Relaxed structures from a DFT study of an extra B atom in amorphous TaN

They can include metastable forms, forms that only their symmetry keeps from distorting, and reference structures, such as a clean host or a free molecule. Many lattices were held, and may come from another functional. Learned potentials proposed many of the starting structures, and made any amorphous part.

A cell of the glass with one added B atom (1 B, 56 N and 56 Ta atoms), relaxed in r2SCAN:
113
Lattice="10.8388 -0.2124 0.128 -0.2173 11.0257 0.0145 0.1401 0.0187 11.3057" pbc="T T T"
N 4.377 10.655 0.216
Ta 9.468 3.492 0.359
N 6.957 7.598 0.464
N 7.982 1.981 0.566
N 1.589 9.271 0.619
Ta 0.122 10.962 0.799
N 10.046 7.32 1.048
Ta 0.418 5.748 1.06
Ta 5.88 9.377 1.059
N 5.478 2.084 1.282
N 5.11 4.951 1.306
Ta 6.892 3.684 1.42
N 2.2 0.79 1.473
Ta 1.234 2.746 1.452
Ta 3.981 3.411 1.681
Ta 8.316 0.278 1.778
Ta 3.477 6.46 1.753
N 2.254 4.802 1.896
Ta 3.164 10.002 1.925
N 10.485 3.723 2.22
Ta 6.339 6.405 2.187
Ta 8.463 8.214 2.224
N 10.26 0.798 2.414
Ta 0.605 8.349 2.387
N 2.746 8.103 2.771
Ta 9.103 4.982 3.148
N 0.12 6.363 3.07
Ta 5.728 0.88 3.158
B 7.005 9.944 3.221
N 7.069 4.676 3.301
N 7.736 1.697 3.385
N 4.127 2.473 3.461
N 4.639 6.448 3.542
Ta 2.645 1.028 3.569
N 1.258 2.606 3.562
Ta 5.137 8.562 3.622
Ta 9.879 2.337 3.744
N 7.013 7.429 3.795
Ta 1.192 4.754 3.856
N 9.776 8.356 3.934
N 3.956 10.386 3.896
Ta 9.973 10.354 3.864
N 1.179 10.318 3.974
Ta 2.409 8.756 4.714
Ta 7.125 3.104 4.756
N 8.943 6.063 4.998
N 1.987 6.545 5.034
Ta -0.034 7.098 5.068
Ta 7.97 8.539 5.141
Ta 6.995 5.788 5.247
Ta 7.852 0.427 5.34
N 10.271 0.855 5.344
Ta 3.902 5.873 5.336
N 5.917 1.356 5.405
N 2.673 4.131 5.45
N 5.475 4.338 5.402
Ta 4.22 2.726 5.463
N 2.899 1.12 5.745
Ta 1.079 2.655 5.658
N 4.076 8.484 5.871
Ta 4.53 10.626 5.926
Ta 1.007 10.875 6.092
Ta 9.499 4.31 6.177
N 1.099 8.692 6.257
N 6.601 9.771 6.259
N 8.153 2.395 6.369
N 5.435 6.445 6.517
Ta 1.494 5.294 6.824
N 8.915 8.281 6.926
N 10.5 6.089 7.21
N 7.719 5.05 7.313
Ta 5.635 8.254 7.336
Ta 9.741 1.423 7.416
N 1.183 1.701 7.595
N 4.375 2.993 7.555
Ta 5.665 4.674 7.623
N 10.248 10.371 7.629
Ta 6.262 1.817 7.669
Ta 2.766 9.043 7.706
Ta 8.154 9.976 7.8
Ta 3.395 1.054 7.904
Ta 10.663 8.261 7.941
N 10.008 3.48 8.146
Ta 8.135 6.81 8.22
N 1.899 4.512 8.789
N 4.223 7.997 8.829
Ta 8.158 3.777 9.04
N 6.968 8.595 9.001
Ta 0.805 10.985 9.011
N 7.61 1.716 9.193
Ta 0.66 2.772 9.349
Ta 10.753 5.319 9.285
Ta 2.883 6.363 9.341
N 2.865 10.482 9.285
Ta 3.624 3.526 9.441
N 4.721 5.289 9.357
N 4.823 1.627 9.572
N 9.653 7.342 9.635
Ta 5.701 7.128 10.055
Ta 9.21 0.825 10.365
Ta 8.383 8.988 10.47
N 10.253 10.052 10.499
N 1.269 6.334 10.58
Ta 0.533 8.263 10.599
Ta 3.561 9.005 10.625
Ta 3.244 0.905 10.87
Ta 6.346 1.172 10.929
N 7.719 4.338 10.939
Ta 8.647 6.159 11.195
N 3.785 6.985 11.157
N 7.36 10.622 11.181
N 10.934 1.813 11.341
N 3.05 2.947 11.305

A cell of the glass after its guest was taken out (56 N and 56 Ta atoms), relaxed in r2SCAN:
112
Lattice="10.8388 -0.2124 0.128 -0.2173 11.0257 0.0145 0.1401 0.0187 11.3057" pbc="T T T"
N 4.113 7.464 0.134
N 4.295 10.606 0.255
Ta 9.427 3.392 0.369
N 6.99 7.464 0.417
N 7.981 1.837 0.662
N 1.473 9.232 0.724
Ta 5.654 9.106 0.807
Ta 0.104 10.943 0.823
Ta 0.393 5.705 1.013
N 9.979 7.274 1.012
N 5.448 2.072 1.31
N 5.146 4.975 1.265
Ta 1.242 2.769 1.428
Ta 6.878 3.665 1.436
N 2.177 0.796 1.471
Ta 3.972 3.458 1.67
Ta 3.529 6.509 1.81
Ta 8.149 0.06 1.913
N 2.244 4.821 1.878
Ta 3.068 10.008 1.95
N 10.454 3.7 2.167
Ta 8.47 8.186 2.206
Ta 6.329 6.397 2.253
Ta 0.537 8.272 2.335
N 10.16 0.722 2.416
N 2.622 8.065 2.715
N 0.12 6.301 3.048
Ta 9.092 4.957 3.145
Ta 5.757 1.147 3.258
N 7.057 4.699 3.325
Ta 5.761 9.331 3.359
N 7.804 1.544 3.522
N 1.214 2.624 3.52
N 4.045 2.569 3.48
N 4.562 6.24 3.514
Ta 2.598 1.098 3.607
Ta 9.852 2.309 3.709
N 6.969 7.634 3.79
N 4.009 10.485 3.787
Ta 1.218 4.748 3.875
N 9.806 8.341 3.905
N 1.267 10.318 3.931
Ta 10.062 10.344 3.881
Ta 2.484 8.718 4.656
Ta 7.16 3.121 4.781
N 8.943 6.109 4.986
N 2.02 6.561 5.018
Ta 0.01 7.063 5.037
Ta 6.996 5.838 5.241
Ta 8.151 8.498 5.194
N 10.279 0.86 5.345
Ta 3.932 5.877 5.307
Ta 7.871 0.433 5.454
N 5.936 1.435 5.54
Ta 4.241 2.776 5.488
N 2.649 4.147 5.488
N 5.53 4.356 5.482
Ta 1.066 2.619 5.618
N 2.946 1.151 5.748
Ta 4.528 10.672 5.839
N 4.05 8.508 5.881
Ta 1.048 10.88 6.078
Ta 9.517 4.322 6.183
N 1.128 8.71 6.167
N 6.64 9.737 6.178
N 8.198 2.41 6.416
N 5.443 6.513 6.48
Ta 1.556 5.403 6.877
N 8.918 8.239 7.017
N 10.494 6.064 7.182
N 7.726 5.036 7.292
Ta 5.617 8.319 7.298
Ta 9.783 1.406 7.437
N 1.201 1.657 7.611
N 4.367 3.078 7.59
Ta 2.791 9.066 7.618
N 10.277 10.319 7.623
Ta 5.669 4.782 7.671
Ta 6.166 1.832 7.789
Ta 8.19 9.963 7.838
Ta 3.328 1.134 7.905
Ta 10.737 8.151 7.882
N 10.034 3.459 8.157
Ta 8.139 6.758 8.24
N 1.866 4.44 8.784
N 4.207 8.076 8.823
Ta 8.149 3.702 9.011
N 6.994 8.554 8.98
Ta 0.802 10.882 9.028
Ta 2.782 6.471 9.162
N 2.933 10.573 9.162
N 7.571 1.669 9.267
Ta 10.743 5.243 9.292
Ta 0.643 2.687 9.391
Ta 3.572 3.613 9.445
N 4.62 5.386 9.393
N 4.849 1.613 9.542
N 9.652 7.292 9.62
Ta 5.688 7.113 9.938
Ta 9.159 0.743 10.406
Ta 8.407 8.928 10.516
N 10.233 9.992 10.542
N 1.353 6.264 10.59
Ta 0.532 8.217 10.553
Ta 3.156 9.096 10.55
Ta 3.264 0.926 10.855
N 7.686 4.23 10.923
Ta 6.33 1.1 10.977
Ta 8.623 6.043 11.169
N 7.257 10.5 11.243
N 3.047 2.96 11.297
N 10.902 1.735 11.369

A cell of the glass with one added B atom (1 B, 56 N and 56 Ta atoms), relaxed in r2SCAN:
113
Lattice="10.8388 -0.2124 0.128 -0.2173 11.0257 0.0145 0.1401 0.0187 11.3057" pbc="T T T"
N 4.288 10.717 0.249
Ta 9.4 3.477 0.4
N 6.893 7.546 0.414
N 1.539 9.316 0.644
N 7.926 1.931 0.665
Ta 5.779 9.309 0.833
Ta 0.046 11.006 0.851
Ta 0.357 5.742 1.063
N 9.937 7.312 1.067
N 5.392 2.184 1.282
N 5.086 5.035 1.262
Ta 6.814 3.758 1.44
N 2.119 0.804 1.528
Ta 1.157 2.802 1.486
Ta 3.92 3.513 1.7
Ta 3.399 6.51 1.752
Ta 8.171 0.195 1.861
N 2.179 4.823 1.906
Ta 3.149 10.01 1.957
Ta 6.25 6.485 2.237
N 10.346 3.681 2.295
Ta 8.445 8.227 2.287
Ta 0.584 8.366 2.366
N 10.134 0.814 2.476
N 2.63 8.101 2.736
N 0.129 6.366 3.066
Ta 9.063 5.039 3.156
Ta 5.556 1.179 3.264
N 7.025 4.748 3.309
N 7.655 1.674 3.407
Ta 5.862 9.381 3.433
N 3.977 2.666 3.503
N 4.517 6.291 3.494
Ta 2.686 1.04 3.582
N 1.227 2.622 3.571
N 7.88 9.975 3.68
N 6.929 7.579 3.843
N 4.061 10.371 3.834
Ta 9.839 2.279 3.932
Ta 1.142 4.738 3.893
N 9.889 8.373 3.939
Ta 10.072 10.406 3.91
N 1.268 10.265 3.989
Ta 2.527 8.695 4.708
Ta 7.134 3.158 4.782
N 8.935 6.209 5.008
Ta 0.033 7.096 5.05
N 2.016 6.556 5.053
Ta 8.184 8.405 5.193
Ta 7.771 0.384 5.262
Ta 6.989 5.839 5.287
Ta 3.935 5.893 5.272
N 10.73 0.884 5.394
N 2.673 4.204 5.444
Ta 4.299 2.778 5.512
N 5.5 4.392 5.46
B 5.95 1.425 5.641
Ta 1.262 2.672 5.738
N 2.891 1.14 5.778
N 8.653 2.359 5.84
Ta 4.365 10.735 5.865
N 4.035 8.556 6.044
Ta 1.078 10.79 6.098
Ta 9.566 4.397 6.162
N 1.174 8.668 6.237
N 6.717 9.676 6.243
N 5.43 6.513 6.5
Ta 1.508 5.283 6.856
N 8.955 8.254 7.049
N 10.52 6.083 7.209
Ta 9.832 1.416 7.298
N 7.716 5.043 7.264
Ta 5.663 8.294 7.337
N 4.254 3.091 7.626
N 10.297 10.319 7.571
N 1.176 1.717 7.667
Ta 5.636 4.754 7.666
Ta 2.768 9.086 7.773
Ta 8.231 10.006 7.791
Ta 5.962 1.823 7.915
Ta 10.759 8.154 7.944
Ta 3.245 1.093 7.998
N 9.907 3.434 8.119
Ta 8.106 6.785 8.245
N 1.819 4.531 8.822
N 4.225 8.074 8.867
Ta 8.054 3.75 9.03
N 6.993 8.587 8.984
Ta 0.712 10.957 9.05
N 7.527 1.714 9.246
Ta 10.689 5.301 9.309
Ta 2.783 6.435 9.332
Ta 0.568 2.765 9.393
N 4.638 5.341 9.355
N 2.755 10.512 9.358
Ta 3.513 3.618 9.499
N 4.734 1.601 9.6
N 9.61 7.341 9.656
Ta 5.635 7.087 10.015
Ta 9.116 0.807 10.409
Ta 8.363 8.963 10.48
N 1.208 6.322 10.604
Ta 0.477 8.262 10.649
N 10.197 10.029 10.573
Ta 3.478 9.01 10.66
Ta 3.139 0.94 10.927
N 7.671 4.302 10.945
Ta 6.29 1.195 10.989
N 3.717 6.997 11.139
Ta 8.58 6.131 11.213
N 7.289 10.614 11.214
N 2.96 2.975 11.337
N 10.841 1.808 11.393

A cell of the glass after its guest was taken out (56 N and 56 Ta atoms), relaxed in r2SCAN:
112
Lattice="10.8388 -0.2124 0.128 -0.2173 11.0257 0.0145 0.1401 0.0187 11.3057" pbc="T T T"
N 4.283 10.716 0.246
Ta 9.414 3.482 0.438
N 6.91 7.564 0.416
N 1.54 9.319 0.645
N 7.937 1.937 0.687
Ta 5.773 9.314 0.838
Ta 0.052 11.002 0.868
Ta 0.361 5.749 1.06
N 9.944 7.321 1.07
N 5.382 2.209 1.241
N 5.091 5.058 1.253
Ta 6.802 3.782 1.433
N 2.122 0.822 1.514
Ta 1.163 2.793 1.486
Ta 3.917 3.529 1.689
Ta 3.403 6.523 1.752
Ta 8.169 0.188 1.876
N 2.176 4.837 1.901
Ta 3.131 10.027 1.961
Ta 6.261 6.502 2.235
N 10.368 3.686 2.344
Ta 8.454 8.236 2.299
Ta 0.579 8.388 2.39
N 10.128 0.818 2.496
N 2.622 8.097 2.743
N 0.119 6.374 3.067
Ta 5.521 1.212 3.165
Ta 9.06 5.043 3.179
N 7.017 4.771 3.298
N 7.612 1.645 3.441
Ta 5.854 9.391 3.433
N 3.968 2.694 3.473
N 4.524 6.294 3.486
Ta 2.708 1.036 3.612
N 1.223 2.603 3.586
N 7.858 10.013 3.721
N 6.925 7.597 3.845
Ta 1.122 4.72 3.873
N 4.055 10.329 3.854
Ta 10.05 10.418 3.938
Ta 9.817 2.26 3.963
N 9.878 8.381 3.969
N 1.263 10.244 3.988
Ta 7.108 3.184 4.721
Ta 2.546 8.684 4.712
N 8.92 6.22 5.015
N 2.017 6.529 5.05
Ta 0.026 7.09 5.058
Ta 3.93 5.816 5.24
Ta 8.159 8.443 5.204
Ta 7.595 0.405 5.289
Ta 6.971 5.861 5.287
N 10.716 0.888 5.399
N 2.727 4.127 5.434
N 5.505 4.378 5.445
Ta 4.422 2.655 5.49
N 2.913 1.107 5.761
Ta 1.29 2.673 5.751
Ta 4.588 10.734 5.839
N 8.532 2.332 5.876
N 4.019 8.613 6.072
Ta 1.069 10.799 6.101
Ta 9.548 4.389 6.175
N 1.171 8.676 6.238
N 6.623 9.689 6.269
N 5.382 6.49 6.503
Ta 1.517 5.255 6.834
N 8.929 8.27 7.047
N 10.53 6.08 7.203
Ta 9.803 1.404 7.265
N 7.712 5.047 7.267
Ta 5.637 8.266 7.347
N 4.274 3.05 7.6
Ta 5.646 4.695 7.628
N 10.272 10.329 7.579
N 1.194 1.697 7.66
Ta 2.752 9.086 7.779
Ta 8.182 10.028 7.795
Ta 3.309 1.074 7.934
Ta 10.737 8.172 7.938
Ta 6.036 1.825 7.974
N 9.908 3.418 8.112
Ta 8.099 6.791 8.251
N 1.823 4.522 8.809
N 4.219 8.07 8.877
Ta 8.086 3.773 9.042
N 6.981 8.58 8.993
Ta 0.717 10.973 9.041
N 7.573 1.724 9.274
N 4.641 5.331 9.332
Ta 10.705 5.312 9.295
Ta 2.793 6.431 9.331
N 2.756 10.525 9.339
Ta 0.555 2.768 9.384
Ta 3.531 3.612 9.459
N 4.776 1.551 9.572
N 9.611 7.347 9.65
Ta 5.636 7.084 10.019
Ta 9.132 0.807 10.431
Ta 8.366 8.976 10.476
N 1.207 6.332 10.6
Ta 0.478 8.274 10.646
N 10.206 10.043 10.57
Ta 3.47 9.015 10.662
Ta 3.152 0.949 10.909
Ta 6.308 1.195 10.993
N 7.714 4.309 10.957
N 3.717 6.999 11.135
Ta 8.587 6.146 11.218
N 7.301 10.613 11.233
N 2.965 2.988 11.308
N 10.856 1.813 11.402

A cell of the glass with one added B atom (1 B, 56 N and 56 Ta atoms), relaxed in r2SCAN:
113
Lattice="10.8388 -0.2124 0.128 -0.2173 11.0257 0.0145 0.1401 0.0187 11.3057" pbc="T T T"
N 4.31 10.665 0.225
Ta 9.473 3.423 0.361
B 7.037 7.539 0.43
N 8.021 1.896 0.636
N 1.547 9.228 0.594
Ta 0.105 10.917 0.785
Ta 5.759 9.29 0.859
Ta 0.454 5.694 1.034
N 10.073 7.205 1.062
N 5.507 2.028 1.311
N 5.122 4.909 1.345
Ta 1.24 2.734 1.419
Ta 6.905 3.645 1.431
N 2.177 0.778 1.476
Ta 3.985 3.37 1.685
Ta 3.527 6.412 1.707
Ta 8.215 0.122 1.837
N 2.28 4.766 1.879
Ta 3.062 9.96 1.881
Ta 8.578 8.166 2.143
N 10.49 3.693 2.193
Ta 6.363 6.4 2.182
N 10.206 0.724 2.396
Ta 0.638 8.286 2.374
N 6.333 10.153 2.656
N 2.797 8.07 2.755
Ta 9.112 4.955 3.13
N 0.159 6.312 3.054
Ta 5.759 1.032 3.201
N 7.092 4.687 3.3
N 4.057 2.394 3.446
N 7.814 1.498 3.511
N 1.242 2.603 3.518
N 4.676 6.495 3.547
Ta 5.071 8.609 3.523
Ta 2.535 1.012 3.64
Ta 9.862 2.3 3.696
N 7.044 7.627 3.692
Ta 1.224 4.721 3.846
N 3.963 10.488 3.782
N 9.851 8.334 3.906
N 1.223 10.247 3.878
Ta 10.02 10.34 3.884
Ta 2.404 8.715 4.691
Ta 7.159 3.098 4.757
N 8.939 6.093 4.959
N 2.013 6.517 5.023
Ta -0.002 7.051 5.054
Ta 8.118 8.497 5.149
Ta 6.986 5.815 5.199
N 10.252 0.871 5.332
Ta 3.916 5.851 5.303
N 5.946 1.337 5.433
Ta 4.29 2.712 5.443
N 2.691 4.099 5.434
N 5.489 4.339 5.372
Ta 7.917 0.462 5.491
Ta 1.081 2.626 5.628
N 2.948 1.105 5.756
N 4.105 8.501 5.79
Ta 4.508 10.626 5.869
N 6.656 9.72 6.094
Ta 1.037 10.852 6.065
Ta 9.512 4.308 6.177
N 1.112 8.658 6.237
N 8.17 2.408 6.419
N 5.435 6.452 6.494
Ta 1.536 5.269 6.816
N 8.947 8.224 6.926
N 10.52 6.053 7.179
N 7.725 5.043 7.262
Ta 5.653 8.277 7.254
Ta 9.78 1.43 7.431
N 4.366 2.995 7.537
N 1.197 1.691 7.587
Ta 5.666 4.679 7.601
N 10.263 10.346 7.6
Ta 6.227 1.801 7.684
Ta 2.785 9.026 7.652
Ta 8.196 9.978 7.767
Ta 3.36 1.046 7.88
Ta 10.691 8.215 7.925
N 10.014 3.473 8.148
Ta 8.139 6.774 8.193
N 1.909 4.473 8.777
N 4.22 7.985 8.766
N 6.967 8.567 8.902
Ta 8.137 3.76 9.014
Ta 0.793 10.945 9.002
N 7.587 1.726 9.23
Ta 10.763 5.281 9.245
N 2.874 10.474 9.234
N 4.718 5.268 9.343
Ta 2.874 6.348 9.3
Ta 0.671 2.736 9.355
Ta 3.647 3.511 9.422
N 4.809 1.609 9.539
N 9.632 7.306 9.615
Ta 5.687 7.107 9.992
Ta 9.192 0.8 10.387
Ta 8.334 8.952 10.406
N 10.242 10.028 10.493
N 1.27 6.295 10.55
Ta 0.491 8.214 10.595
Ta 3.466 8.99 10.574
Ta 3.212 0.891 10.85
Ta 6.345 1.183 10.888
N 7.738 4.255 10.935
N 3.76 6.964 11.118
N 7.276 10.592 11.141
N 0.105 1.964 11.209
Ta 8.687 6.079 11.166
N 3.082 2.925 11.294

A cell of the glass after its guest was taken out (56 N and 56 Ta atoms), relaxed in r2SCAN:
112
Lattice="10.8388 -0.2124 0.128 -0.2173 11.0257 0.0145 0.1401 0.0187 11.3057" pbc="T T T"
Ta 9.462 3.46 0.344
N 4.36 10.62 0.261
N 8.031 1.901 0.627
N 1.552 9.227 0.597
Ta 5.789 9.179 0.826
Ta 0.121 10.927 0.785
Ta 0.468 5.704 1.039
N 10.055 7.242 1.053
N 5.513 2.047 1.302
Ta 1.22 2.732 1.414
Ta 6.907 3.678 1.407
N 5.126 4.917 1.353
N 2.202 0.779 1.48
Ta 3.975 3.385 1.685
Ta 3.587 6.432 1.678
Ta 8.223 0.116 1.83
N 2.293 4.776 1.865
Ta 3.078 9.959 1.878
Ta 6.41 6.451 2.118
N 10.493 3.708 2.178
Ta 8.609 8.195 2.186
N 10.225 0.74 2.393
Ta 0.651 8.291 2.369
N 6.332 10.177 2.622
N 2.831 8.065 2.762
N 0.168 6.323 3.041
Ta 9.122 4.962 3.138
Ta 5.769 1.033 3.181
N 7.094 4.723 3.276
N 4.061 2.39 3.442
N 7.811 1.506 3.502
N 1.241 2.606 3.52
Ta 5.116 8.626 3.478
Ta 2.542 1.01 3.636
N 4.761 6.512 3.558
Ta 9.851 2.318 3.69
N 7.075 7.655 3.663
Ta 1.238 4.727 3.835
N 3.989 10.477 3.786
N 9.881 8.358 3.932
N 1.241 10.252 3.888
Ta 10.032 10.362 3.888
Ta 2.424 8.712 4.699
Ta 7.16 3.105 4.753
N 8.928 6.116 4.963
N 2.024 6.52 5.022
Ta 0.008 7.049 5.046
Ta 6.966 5.824 5.167
Ta 8.135 8.486 5.154
N 10.242 0.875 5.342
Ta 3.927 5.85 5.275
N 5.942 1.337 5.413
Ta 4.287 2.71 5.443
N 2.679 4.097 5.434
N 5.48 4.339 5.356
Ta 7.913 0.462 5.49
Ta 1.049 2.638 5.624
N 2.956 1.101 5.75
N 4.071 8.498 5.864
Ta 4.521 10.62 5.884
N 6.649 9.707 6.09
Ta 1.037 10.858 6.083
Ta 9.502 4.315 6.182
N 1.109 8.66 6.235
N 8.15 2.404 6.424
N 5.435 6.462 6.486
Ta 1.544 5.284 6.814
N 8.893 8.209 6.974
N 10.535 6.048 7.161
N 7.71 5.05 7.282
Ta 5.647 8.283 7.277
Ta 9.756 1.415 7.444
N 4.357 2.981 7.537
N 1.181 1.675 7.566
Ta 5.644 4.687 7.585
N 10.245 10.33 7.616
Ta 6.223 1.794 7.677
Ta 2.767 9.008 7.664
Ta 8.164 9.967 7.793
Ta 3.375 1.02 7.87
Ta 10.67 8.2 7.913
N 9.998 3.467 8.146
Ta 8.092 6.77 8.262
N 1.887 4.465 8.77
N 4.214 7.98 8.787
Ta 8.129 3.752 9.005
N 6.937 8.561 8.965
Ta 0.793 10.944 9.004
N 7.596 1.705 9.223
N 2.872 10.468 9.245
Ta 0.657 2.736 9.344
N 4.7 5.245 9.347
Ta 10.728 5.288 9.254
Ta 2.85 6.331 9.283
Ta 3.622 3.498 9.421
N 4.824 1.597 9.544
N 9.628 7.297 9.621
Ta 5.629 7.055 9.993
Ta 9.199 0.793 10.395
Ta 8.332 8.934 10.422
N 1.245 6.296 10.536
N 10.242 10.019 10.499
Ta 0.491 8.215 10.59
Ta 3.457 8.976 10.583
Ta 3.25 0.872 10.856
Ta 6.365 1.161 10.899
N 7.706 4.269 10.913
N 3.703 6.948 11.091
N 0.106 1.973 11.198
Ta 8.657 6.098 11.234
N 7.298 10.579 11.155
N 3.087 2.91 11.291

A cell of the glass after its guest was taken out (56 N and 56 Ta atoms), relaxed in r2SCAN:
112
Lattice="10.8388 -0.2124 0.128 -0.2173 11.0257 0.0145 0.1401 0.0187 11.3057" pbc="T T T"
N 4.336 10.681 0.204
Ta 9.454 3.461 0.382
N 6.964 7.573 0.426
N 1.599 9.282 0.611
N 8.017 1.9 0.653
Ta 0.097 10.95 0.825
Ta 5.804 9.307 0.92
Ta 0.425 5.739 1.054
N 10.037 7.269 1.065
N 5.472 2.128 1.249
N 5.125 4.991 1.311
Ta 1.245 2.766 1.444
Ta 6.892 3.7 1.436
N 2.149 0.802 1.452
Ta 3.986 3.443 1.664
Ta 3.509 6.457 1.735
Ta 8.182 0.141 1.888
N 2.26 4.807 1.875
Ta 3.151 10.051 1.909
N 10.491 3.728 2.228
Ta 6.377 6.44 2.167
Ta 8.528 8.228 2.191
N 10.168 0.761 2.425
Ta 0.655 8.336 2.374
N 2.819 8.129 2.78
N 0.144 6.356 3.064
Ta 5.611 0.989 3.177
Ta 9.113 4.985 3.156
N 7.077 4.713 3.304
Ta 5.109 8.595 3.45
Ta 2.695 1.027 3.54
N 7.726 1.557 3.487
N 1.249 2.581 3.548
N 4.104 2.574 3.455
N 4.696 6.497 3.546
Ta 9.865 2.316 3.733
N 7.031 7.637 3.729
Ta 1.205 4.737 3.85
N 9.828 8.36 3.897
N 4.026 10.396 3.895
Ta 10.04 10.364 3.879
N 1.229 10.307 3.968
Ta 2.444 8.754 4.727
Ta 7.148 3.109 4.758
N 8.928 6.132 4.997
N 2.019 6.546 5.024
Ta 0.003 7.082 5.049
Ta 6.976 5.832 5.207
Ta 8.115 8.515 5.181
Ta 3.91 5.848 5.307
Ta 7.863 0.443 5.443
N 10.298 0.876 5.35
N 5.928 1.369 5.432
N 2.67 4.126 5.441
N 5.491 4.338 5.399
Ta 4.245 2.706 5.469
N 2.871 1.144 5.719
Ta 1.075 2.666 5.651
Ta 4.608 10.608 5.948
N 4.04 8.513 5.953
Ta 1.004 10.877 6.098
Ta 9.494 4.336 6.192
N 6.654 9.712 6.172
N 1.111 8.681 6.255
N 8.15 2.405 6.401
N 5.432 6.476 6.484
Ta 1.523 5.304 6.827
N 8.905 8.256 6.986
N 10.511 6.076 7.193
N 7.71 5.053 7.309
Ta 5.647 8.271 7.331
Ta 9.756 1.435 7.43
N 1.18 1.689 7.601
N 4.353 3.016 7.551
Ta 5.648 4.718 7.615
N 10.245 10.355 7.628
Ta 6.206 1.814 7.717
Ta 2.759 9.051 7.706
Ta 8.159 9.988 7.832
Ta 3.372 1.052 7.887
Ta 10.677 8.23 7.938
N 9.989 3.469 8.164
Ta 8.127 6.787 8.245
N 1.887 4.486 8.788
N 4.221 7.999 8.819
Ta 8.133 3.753 9.034
N 6.973 8.58 9.002
Ta 0.781 10.971 9.017
N 7.584 1.709 9.237
Ta 10.75 5.299 9.278
Ta 2.866 6.363 9.324
N 2.842 10.494 9.274
Ta 0.64 2.751 9.374
Ta 3.616 3.538 9.431
N 4.714 5.286 9.37
N 4.828 1.616 9.547
N 9.653 7.33 9.642
Ta 5.683 7.108 10.018
Ta 9.183 0.804 10.407
Ta 8.395 8.986 10.479
N 10.246 10.047 10.512
N 1.259 6.324 10.567
Ta 0.52 8.257 10.629
Ta 3.531 9.008 10.609
Ta 3.211 0.921 10.845
N 7.702 4.293 10.945
Ta 6.329 1.149 10.953
N 3.764 6.99 11.149
Ta 8.642 6.116 11.19
N 7.335 10.597 11.201
N 3.021 2.951 11.287
N 10.911 1.792 11.369

A cell of the glass with one added B atom (1 B, 56 N and 56 Ta atoms), relaxed in r2SCAN:
113
Lattice="11.1741 0.145 -0.0161 0.1468 11.2452 0.08 -0.0188 0.0754 10.7747" pbc="T T T"
N 7.473 1.477 0.135
N 2.302 1.965 0.137
N 9.928 3.965 0.078
Ta 10.34 9.193 0.247
Ta 3.795 3.594 0.326
Ta 10.338 6.112 0.383
Ta 1.847 8.001 0.461
Ta 7.634 8 0.457
Ta 6.871 4.89 0.597
N 2.996 9.929 0.674
Ta 3.601 0.559 0.907
Ta 5.189 9.497 0.951
Ta 8.047 10.832 1.095
N 10.769 1.965 1.437
N 9.524 7.693 1.385
Ta 6.283 2.115 1.605
N 3.81 5.295 1.619
Ta 1.674 5.129 1.729
N 3.847 8.001 1.735
N 7.851 3.623 1.869
N 0.577 8.971 1.929
N 5.29 0.083 1.976
N 6.731 6.385 2.088
Ta 9.922 3.893 2.232
N 7.365 9.197 2.232
Ta 1.637 2.15 2.27
N 2.309 0.307 2.614
N 10.88 5.667 2.551
N 7.751 0.828 2.718
Ta 2.472 9.479 2.781
Ta 9.732 1.044 2.931
Ta 4.124 3.684 2.955
Ta 9.613 9.126 2.987
Ta 0.562 7.283 3.224
Ta 3.878 6.576 3.28
Ta 7.021 4.715 3.477
Ta 6.947 7.711 3.558
Ta 4.202 0.606 3.746
N 5.801 2.541 3.686
N 0.515 2.912 3.681
N 2.527 4.934 3.795
N 10.77 10.778 3.772
N 2.375 7.648 4.139
N 5.117 5.071 4.164
N 8.782 4.148 4.333
B 0.367 9.571 4.338
Ta 9.445 6.174 4.397
N 5.121 7.868 4.441
Ta 7.205 1.294 4.567
N 8.664 8.447 4.739
N 3.457 10.233 4.727
N 6.092 11.136 5.033
N 9.294 1.474 5.062
Ta 2.367 3.041 5.063
N 7.304 6.29 5.111
Ta 10.399 3.305 5.158
N 0.114 6.631 5.263
N 3.998 1.689 5.542
Ta 5.25 3.447 5.569
Ta 2.197 6.028 5.618
N 1.205 1.326 5.748
Ta 2.016 9.017 5.726
Ta 5.123 9.471 5.913
Ta 10.988 11.36 5.868
Ta 5.042 6.22 5.957
Ta 10.35 8.475 6.015
N 7.084 2.652 6.212
N 0.868 3.997 6.211
N 3.581 4.518 6.243
Ta 7.74 4.756 6.391
Ta 7.523 8.078 6.515
Ta 2.902 0.22 6.554
Ta 5.748 0.861 7.022
Ta 10.826 5.632 6.97
N 9.55 3.885 7.221
N 0.499 9.525 7.169
N 3.352 9.467 7.242
N 6.767 9.974 7.215
Ta 8.689 1.926 7.271
N 5.482 7.757 7.378
N 9.561 11.182 7.395
Ta 0.902 2.299 7.562
N 1.552 6.386 7.643
N 4.987 2.701 7.911
Ta 3.34 7.482 7.961
Ta 4.004 4.475 8.3
N 1.786 0.49 8.397
N 7.235 1.049 8.43
N 4.548 11.276 8.426
Ta 8.962 7.439 8.636
Ta 0.4 7.97 8.597
Ta 6.285 6.279 8.708
Ta 8.244 10.249 8.7
N 1.977 3.645 8.784
Ta 11.147 11.177 8.773
Ta 5.6 9.262 8.903
N 10.65 6.064 9.05
Ta 3.391 1.727 9.052
N 10.761 1.97 9.122
Ta 8.888 4.46 9.126
Ta 2.993 10.132 9.421
Ta 6.541 2.737 9.488
Ta 1.617 5.613 9.621
N 0.925 9.554 9.919
N 5.333 4.795 9.98
N 8.072 6.167 10.172
N 9.551 11.052 10.243
N 5.733 7.704 10.32
Ta 0.735 3.193 10.446
N 6.841 10.006 10.402
N 4.877 1.967 10.623
Ta 9.399 1.883 10.659
Ta 4.127 6.572 10.777
